Simulation summary

| formula | space group | case | method | remark | result |
|---|---|---|---|---|---|
| cubic gallium monoarsenide | - | point defect v<sub>Ga</sub>, charge 0, spin 3/2, about C3v symmetry, nucleus: As with 3 Ga at 2.45 to 2.46 Å, 3.85 Å from the atom with the most spin, mean of 3 alike | PBEsol on HSE06 geometries | not a gapped ground state in this method | spin-up minus spin-down electron count in the atom's Voronoi cell 0.294 electrons |
| monoclinic hafnium(IV) oxide | P2<sub>1</sub>/c, #14 | point defect W<sub>Hf</sub>, charge 0, spin 1, about C1 symmetry, nucleus: Hf with 7 O at 2.04 to 2.25 Å, 3.4 Å from the atom with the most spin | DD-PBE0 on HSE06 geometries | - | spin-up minus spin-down electron count in the atom's Voronoi cell 0.004 electrons |
| diamond cubic Si | Fd-3m | interstitial As, charge 0, spin 1/2, about Cs symmetry, nucleus: Si with 4 Si at 2.31 to 2.38 Å, 2.83 Å from the atom with the most spin, mean of 2 alike | HSE06 | - | spin-up minus spin-down electron count in the atom's Voronoi cell 0.030 electrons; N<sub>s</sub>↑ − N<sub>s</sub>↓ in the atom's PAW sphere 0.003 electrons; d-orbital spin population in the atom's PAW sphere 0.006 electrons |
| bixbyite In2O3 | Ia-3 | Fe on In's site, charge 0, spin 5/2, on the In site with 6 O at a mean 2.19 Å, about C2 symmetry, nucleus: In with 6 O at 2.12 to 2.24 Å, 3.35 Å from the atom with the most spin, mean of 2 alike | r2SCAN on HSE06 geometries | - | spin-up minus spin-down electron count in the atom's Voronoi cell 0.001 electrons |
| 4H-SiC | P63mc | B on Si's site, 4H polytype, charge 0, spin 1/2, on the hexagonal site of Si, about Cs symmetry, nucleus: C with 1 B at 1.65 Å and 3 Si at 1.91 to 1.92 Å, 3.12 Å from the atom with the most spin, mean of 2 alike | r2SCAN on HSE06 geometries | - | spin-up minus spin-down electron count in the atom's Voronoi cell 0.040 electrons |
| indium gallium zinc oxide | P2/m, #10 | (F<sub>i</sub> + Sn<sub>Ga</sub>) complex, Ga and Zn ordered in rows, charge +1, spin 1/2, about Cs symmetry, nucleus: Sn with 5 O at 2.01 to 2.11 Å and 1 F at 2.07 Å, part of the defect, 4.28 Å from the atom with the most spin | HSE06 | - | spin-up minus spin-down electron count in the atom's Voronoi cell 0.000 electrons; d-orbital spin population in the atom's PAW sphere 0.001 electrons |
| monoclinic zirconium(IV) oxide | - | point defect v<sub>O</sub>, charge +1, spin 1/2, on the O site with 3 Zr at a mean 2.09 Å, about C1 symmetry, nucleus: Zr with 6 O at 2.04 to 2.26 Å, with the most spin | DD-PBE0 on HSE06 geometries | - | spin-up minus spin-down electron count in the atom's Voronoi cell 0.267 electrons |
| α-quartz SiO2 | P3221 | Cu on Si's site, charge -1, spin 1, about C2 symmetry, nucleus: Si with 4 O at 1.59 to 1.63 Å, 3.11 Å from the atom with the most spin, mean of 2 alike | PBEsol on HSE06 geometries | - | spin-up minus spin-down electron count in the atom's Voronoi cell 0.010 electrons |
| zircon-type hafnium(IV) silicate | - | point defect B<sub>Si</sub>, charge 0, spin 1/2, about Cs symmetry, nucleus: Si with 4 O at 1.62 to 1.63 Å, 3.2 Å from the atom with the most spin | PBEsol on HSE06 geometries | - | spin-up minus spin-down electron count in the atom's Voronoi cell -0.001 electrons |
| carbon | Fd-3m, #227 | (H<sub>i</sub> + v<sub>C</sub>) complex, charge -1, spin 1, about C3v symmetry, nucleus: C with 4 C at 1.49 to 1.55 Å, 1.49 Å from the atom with the most spin, mean of 3 alike | r2SCAN on HSE06 geometries | - | spin-up minus spin-down electron count in the atom's Voronoi cell -0.009 electrons |
| zincblende Si<sub>0.5</sub>Ge<sub>0.5</sub> | - | (H<sub>i</sub> + C<sub>Si</sub>) complex, an ordered alloy, charge 0, spin 1/2, about C3v symmetry, nucleus: Si with 4 Ge at 2.39 to 2.40 Å, 5.81 Å from the atom with the most spin, mean of 3 alike | r2SCAN on HSE06 geometries | - | spin-up minus spin-down electron count in the atom's Voronoi cell 0.027 electrons |
| disilicon dinitride oxide | Cmc2<sub>1</sub>, #36 | (v<sub>Si</sub> + v<sub>N</sub>) complex, charge +1, spin 1, about C1 symmetry, nucleus: Si with 2 O at 1.63 to 1.64 Å and 2 N at 1.72 to 1.93 Å, part of the defect, 3.31 Å from the atom with the most spin | HSE06 | - | spin-up minus spin-down electron count in the atom's Voronoi cell 0.016 electrons; N<sub>s</sub>↑ − N<sub>s</sub>↓ in the atom's PAW sphere 0.002 electrons; atomic p spin population ρ<sub>p</sub> (PAW sphere) 0.005 electrons; d-orbital spin population in the atom's PAW sphere 0.003 electrons |
| β-trisilicon tetranitride | P6<sub>3</sub>/m, #176 | (C<sub>N</sub> + Al<sub>Si</sub>) complex, charge +1, spin 1/2, on the N site with 3 Si at a mean 1.73 Å, about C1 symmetry, nucleus: Si with 4 N at 1.67 to 1.96 Å, 2.86 Å from the atom with the most spin | DD-PBE0 on HSE06 geometries | - | spin-up minus spin-down electron count in the atom's Voronoi cell 0.018 electrons |
| diamond-cubic germanium | - | (F<sub>i</sub> + v<sub>Ge</sub>) complex, at the measured lattice, charge -2, spin 1/2, about C1 symmetry, nucleus: Ge with 4 Ge at 2.46 to 2.49 Å, 4.26 Å from the atom with the most spin | DD-PBE0 on HSE06 geometries | probably depends on the cell's size; sensitive to the k-mesh | spin-up minus spin-down electron count in the atom's Voronoi cell 0.032 electrons |
| HfZrO4 | Pc | F on O's site next to interstitial H, polar orthorhombic phase, Hf and Zr in alternate (001) planes, charge +1, spin 1/2, on the O site with 1 Hf and 2 Zr at a mean 2.11 Å, about C1 symmetry, nucleus: Zr with 7 O at 2.07 to 2.21 Å, 3.34 Å from the atom with the most spin | HSE06 | this charge is never the stable one | spin-up minus spin-down electron count in the atom's Voronoi cell 0.078 electrons; N<sub>s</sub>↑ − N<sub>s</sub>↓ in the atom's PAW sphere 0.006 electrons; d-orbital spin population in the atom's PAW sphere 0.055 electrons |
| rutile SnO2 | P42/mnm | N on O's site, charge 0, spin 1/2, about C2v symmetry, nucleus: Sn with 6 O at 2.04 to 2.07 Å, 4.7 Å from the atom with the most spin | r2SCAN on HSE06 geometries | - | spin-up minus spin-down electron count in the atom's Voronoi cell -0.001 electrons |
| β-gallium sesquioxide | C2/m, #12 | point defect C<sub>O</sub>, charge +1, spin 1/2, on the O site with 3 Ga at a mean 1.87 Å, about Cs symmetry, nucleus: C with 1 O at 1.45 Å and 3 Ga at 1.97 to 2.27 Å, part of the defect and with the most spin | r2SCAN on HSE06 geometries | this charge is never the stable one | spin-up minus spin-down electron count in the atom's Voronoi cell 0.599 electrons |
| magnesium monoxide | Fm-3m, #225 | point defect C<sub>O</sub>, charge +3, spin 1/2, about Cs symmetry, nucleus: Mg with 5 O at 1.96 to 2.15 Å and 1 C at 2.19 Å, 2.19 Å from the atom with the most spin, mean of 2 alike | r2SCAN on HSE06 geometries | this charge is never the stable one | spin-up minus spin-down electron count in the atom's Voronoi cell 0.011 electrons |